{"formula": "V4Au2CN", "sg": "#164", "xc": "r2SCAN-L", "remark": "doubtful: it includes the strain energy of another functional's geometry", "formation energy [eV/atom]": -0.6}
{"formula": "ordered Fe2CuAl0.5Ga2.5", "sg": "#139", "xc": "GGA-PBEsol", "formation energy [eV/atom]": -0.1}
{"formula": "CuMnGaSeS2", "sg": "P1", "xc": "PET-OMat-S (machine-learned potential)", "remark": "not the ground state", "formation energy [eV/atom]": -0.5}
{"formula": "BaAl2Po4", "sg": "#97", "xc": "DFT-LDA", "formation energy [eV/atom]": -0.6}
{"formula": "Pb4CdS5 (lead cadmium sulfide)", "sg": "#71", "xc": "SCAN", "remark": "doubtful: it includes the strain energy of another functional's geometry", "formation energy [eV/atom]": -0.6}
{"formula": "Y5CS5", "sg": "#12", "xc": "SevenNet-0 (machine-learned potential)", "formation energy [eV/atom]": -1.8}
{"formula": "Ca4MgS5", "sg": "Immm", "xc": "GGA-PBEsol", "formation energy [eV/atom]": -2.0}
{"formula": "Y3Cu4Si2 (yttrium copper silicide)", "sg": "#12", "xc": "HSE", "remark": "doubtful: it includes the strain energy of another functional's geometry", "formation energy [eV/atom]": -0.6}
{"formula": "YSc3In4N8 (yttrium scandium indium nitride)", "sg": "#160", "xc": "GGA-PBEsol", "formation energy [eV/atom]": -0.9}
{"formula": "BaNi3P2", "sg": "C2/m", "xc": "SevenNet-0 (machine-learned potential)", "formation energy [eV/atom]": -0.7}
{"formula": "Ti-Pt-Cu compound TiPtCu4", "sg": "#216", "xc": "DFT-LDA", "formation energy [eV/atom]": -0.3}
{"formula": "Mg3RhAl3Si2 (magnesium rhodium aluminum silicide)", "sg": "#189", "xc": "r2SCAN+SOC", "remark": "doubtful: it includes the strain energy of another functional's geometry", "formation energy [eV/atom]": -0.4}
{"formula": "AuBi2Sb (gold bismuth antimonide)", "sg": "#166", "xc": "SevenNet-l3i5 (machine-learned potential)", "formation energy [eV/atom]": 0.0}
{"formula": "ordered MgS0.5Te0.5", "sg": "#122", "xc": "GGA-PBEsol", "formation energy [eV/atom]": -1.1}
{"formula": "ordered Hf0.5Ti0.5V5", "sg": "#12", "xc": "r²SCAN", "formation energy [eV/atom]": 0.1}
{"formula": "Zr-Ti-Sn-Pb compound Zr3Ti3Sn2Pb", "sg": "#189", "xc": "HSE", "formation energy [eV/atom]": -0.4}
{"formula": "Fe2CuAl3", "sg": "P4/mmm", "xc": "r²SCAN", "remark": "doubtful", "formation energy [eV/atom]": -0.2}
{"formula": "Zr-Nb-Pd compound Zr4NbPd3", "sg": "#123", "xc": "r2SCAN+D3(BJ)", "formation energy [eV/atom]": -0.4}
{"formula": "AuZn4Ga", "sg": "P4/mmm", "xc": "HSE", "remark": "doubtful: it includes the strain energy of another functional's geometry", "formation energy [eV/atom]": -0.1}
{"formula": "CaC2N2S2", "sg": "C2/c", "xc": "PET-MAD-S 1.6 (machine-learned potential)", "formation energy [eV/atom]": -0.6}
{"formula": "HfTi2Se6", "sg": "P-31m", "case": "sheet, 1 layer", "xc": "HSE06+D3(BJ)", "remark": "doubtful: it includes the strain energy of another functional's geometry", "formation energy [eV/atom]": -1.2}
{"formula": "BaSi4O9", "sg": "#188", "xc": "SevenNet-0+D3(BJ) (machine-learned potential)", "formation energy [eV/atom]": -3.0}
{"formula": "V-Ru compound VRu3", "sg": "#194", "xc": "PET-MAD-S 1.6 (machine-learned potential)", "formation energy [eV/atom]": -0.2}
{"formula": "ordered Cs0.5Rb0.5Cd4P2Bi", "sg": "#12", "xc": "vdW-DF-cx", "remark": "doubtful: it includes the strain energy of another functional's geometry", "formation energy [eV/atom]": -0.1}
{"formula": "Mg-Ti-Pd-In compound MgTiPdIn", "sg": "#99", "xc": "BEEF-vdW", "formation energy [eV/atom]": -0.3}
{"formula": "Co-Ni-Al compound Co2NiAl", "sg": "#119", "xc": "mBEEF", "remark": "doubtful: it includes the strain energy of another functional's geometry", "formation energy [eV/atom]": -0.4}
{"formula": "ordered In0.2Ga0.8As0.2Sb0.8", "sg": "#44", "xc": "HSE", "formation energy [eV/atom]": -0.3}
{"formula": "MgCdTeS", "sg": "Cm", "xc": "r²SCAN", "formation energy [eV/atom]": -1.0}
{"formula": "Ca-Sc-Au compound CaScAu4", "sg": "#123", "xc": "r²SCAN", "formation energy [eV/atom]": -0.8}
{"formula": "MgSn5Te6", "sg": "C2/m", "xc": "GGA-PBEsol", "formation energy [eV/atom]": -0.4}
{"formula": "La2AsSe", "sg": "#15", "xc": "r²SCAN", "formation energy [eV/atom]": -2.1}
{"formula": "Ta-Nb-Co compound Ta2Nb5Co6", "sg": "#166", "xc": "r²SCAN", "formation energy [eV/atom]": -0.1}